amorphous In-Ga-O with In:Ga = 1:2, Ga atom (bonded to 4 O; 1.79 Å from the defect) at an O vacancy (charge +2; the missing O was bonded to 1 In and 3 Ga; nearest metals Ga at 1.8 Å, Ga at 2.3 Å, In at 2.8 Å, Ga at 3.2 Å and Ga at 3.5 Å); HSE06 on r²SCAN geometries (remark: such values missed their lab check; a learned potential made the glass); quadrupole coupling C_Q of ⁷¹Ga 17.6 MHz